Computed values

| Formula | System | Functional | Remark | Initial-state contribution to the In 1s binding energy shift from the average over In atoms in the defect-free film [eV] | Initial-state contribution to the In 1s binding energy shift, referenced to the same atom with no defect present [eV] |
|---|---|---|---|---|---|
| InGaZnO4 in a low-density amorphous state at 4.75 g/cm³ | In atom (bonded to 5 O; 3.94 Å from the defect) at interstitial H (charge -1; as H on metal; nearest metals Ga at 1.6 Å, Zn at 2.1 Å, Ga at 3.2 Å, Zn at 3.4 Å and In at 3.7 Å) | r2SCAN | not checked against measurements; a learned potential made the glass; usually not the lowest form at this charge; without the cell's charged background, about 0.2 eV higher per unit of positive charge; with the core hole its sign may differ | -0.87 | -0.15 |
| amorphous In-Ga oxide (In:Ga = 1:1) | In atom (bonded to 5 O; 3.20 Å from the defect) at interstitial H (charge -1; as H on metal; nearest metals Ga at 1.6 Å, Ga at 2.0 Å, Ga at 2.8 Å, In at 3.2 Å and In at 3.2 Å) | r2SCAN | not checked against measurements; a learned potential made the glass; usually not the lowest form at this charge; without the cell's charged background, about 0.2 eV higher per unit of positive charge; with the core hole its sign may differ | 0.58 | -0.06 |
| amorphous indium gallium zinc oxide with an atomic ratio of In:Ga:Zn = 4:2:3 | In atom (bonded to 6 O; 3.67 Å from the defect) at an O vacancy (charge +2; the missing O was bonded to 4 In; nearest metals In at 2.3 Å, In at 2.3 Å, In at 2.6 Å, In at 2.6 Å and In at 3.3 Å) | r2SCAN | not checked against measurements; a learned potential made the glass; without the cell's charged background, about 0.2 eV higher per unit of positive charge; with the core hole its sign may differ | 0.31 | 0.23 |
| amorphous indium gallium zinc oxide with an atomic ratio of In:Ga:Zn = 2:1:1 | In atom (bonded to 6 O; 3.85 Å from the defect) at interstitial H (charge -1; as H on metal; nearest metals Zn at 1.6 Å, In at 2.0 Å, In at 2.4 Å, Zn at 2.8 Å and Ga at 3.7 Å) | r2SCAN | not checked against measurements; a learned potential made the glass; usually not the lowest form at this charge; includes a lasting rearrangement of the glass; without the cell's charged background, about 0.2 eV higher per unit of positive charge; with the core hole its sign may differ | 0.10 | -0.15 |
| amorphous indium gallium zinc oxide with an atomic ratio of In:Ga:Zn = 3:1:1 | In atom (bonded to 6 O; 3.65 Å from the defect) at an O vacancy (charge 0; the missing O was bonded to 2 In, 1 Ga and 1 Zn; nearest metals In at 1.4 Å, Ga at 1.7 Å, Zn at 2.5 Å, In at 2.5 Å and In at 3.7 Å) | r2SCAN | not checked against measurements; a learned potential made the glass; with the core hole its sign may differ | 0.05 | -0.03 |
| amorphous In-Zn oxide (In:Zn = 1:1) | In atom (bonded to 5 O; to 6 O without the defect; 2.24 Å from the defect) at an O vacancy (charge 0; the missing O was bonded to 4 In; nearest metals In at 1.9 Å, In at 2.1 Å, In at 2.2 Å, In at 2.4 Å and Zn at 3.5 Å) | r2SCAN | not checked against measurements; a learned potential made the glass; it may ionize in a larger cell; with the core hole its sign may differ | 0.36 | 0.16 |
| In2O3 with an amorphous structure | In atom (neighbours O at 2.02, 2.08, 2.12, 2.20 and 2.24 Å; nearest metal In at 3.22 Å; 2.21 Å from the defect) at an O vacancy (charge +2; the missing O was bonded to 3 In; nearest metals In at 2.2 Å, In at 2.4 Å, In at 2.6 Å, In at 3.2 Å and In at 3.6 Å) | r2SCAN | not checked against measurements; a learned potential made the glass; without the cell's charged background, about 0.2 eV higher per unit of positive charge; with the core hole its sign may differ | 0.21 | 0.63 |
| amorphous In-Ga-Zn oxide (In:Ga:Zn = 3:1:2) | In atom (bonded to 7 O; 3.87 Å from the defect) at an O vacancy (charge +2; the missing O was bonded to 2 In and 2 Zn; nearest metals Zn at 1.9 Å, In at 2.2 Å, In at 2.3 Å, Zn at 2.5 Å and In at 3.6 Å) | r2SCAN | not checked against measurements; a learned potential made the glass; without the cell's charged background, about 0.2 eV higher per unit of positive charge; with the core hole its sign may differ | 0.09 | 0.22 |
| amorphous indium gallium zinc oxide with an atomic ratio of In:Ga:Zn = 4:1:1 | In atom (bonded to 6 O; 3.73 Å from the defect) at an O vacancy holding one H (charge -1; as H on metal; the missing O was bonded to 2 In and 1 Ga; nearest metals In at 1.7 Å, In at 1.8 Å, In at 2.1 Å, In at 3.0 Å and In at 3.6 Å) | r2SCAN | not checked against measurements; a learned potential made the glass; it may ionize in a larger cell; metals trap two of the electrons, and in HSE06 such forms are almost never as stable as charge +1; without the cell's charged background, about 0.2 eV higher per unit of positive charge; with the core hole its sign may differ | -0.16 | 0.07 |
| amorphous In-Ga-Zn oxide (In:Ga:Zn = 5:1:3) | In atom (neighbours O at 2.11, 2.14, 2.15, 2.17 and 2.18 Å; nearest metal Ga at 3.17 Å; 2.36 Å from the defect) at an O vacancy (charge +2; the missing O was bonded to 4 In; nearest metals In at 2.1 Å, In at 2.4 Å, In at 2.5 Å, In at 2.6 Å and Zn at 3.7 Å) | r2SCAN | not checked against measurements; a learned potential made the glass; without the cell's charged background, about 0.2 eV higher per unit of positive charge; with the core hole its sign may differ | 0.40 | 0.61 |
| amorphous indium gallium zinc oxide with an atomic ratio of In:Ga:Zn = 1:1:2 | In atom (neighbours O at 2.06, 2.10, 2.28 and 2.33 Å; H at 1.72 Å; nearest metal Zn at 3.06 Å; 1.72 Å from the defect) at an O vacancy holding two H (charge +2; as one H on metal and a hydroxyl; the missing O was bonded to 2 In and 2 Zn; nearest metals In at 2.0 Å, Zn at 2.5 Å, In at 2.8 Å, Zn at 3.1 Å and Zn at 3.5 Å) | r2SCAN | not checked against measurements; a learned potential made the glass; without the cell's charged background, about 0.2 eV higher per unit of positive charge; with the core hole its sign may differ | 0.42 | 0.15 |
| amorphous indium gallium zinc oxide with an atomic ratio of In:Ga:Zn = 10:1:1 | In atom (bonded to 6 O; 3.65 Å from the defect) at an O vacancy (charge 0; the missing O was bonded to 4 In; nearest metals In at 1.9 Å, In at 2.1 Å, In at 2.3 Å, In at 2.3 Å and In at 3.4 Å) | r2SCAN | not checked against measurements; a learned potential made the glass; with the core hole its sign may differ | 0.09 | -0.02 |
| amorphous indium gallium zinc oxide with an atomic ratio of In:Ga:Zn = 5:1:6 | In atom (bonded to 6 O; 3.94 Å from the defect) at an O vacancy holding one H (charge +1; as H on metal; the missing O was bonded to 1 In, 1 Ga and 1 Zn; nearest metals Zn at 1.8 Å, Ga at 2.0 Å, In at 2.7 Å, Zn at 3.3 Å and Zn at 3.4 Å) | r2SCAN | not checked against measurements; a learned potential made the glass; without the cell's charged background, about 0.2 eV higher per unit of positive charge; with the core hole its sign may differ | -0.54 | -0.19 |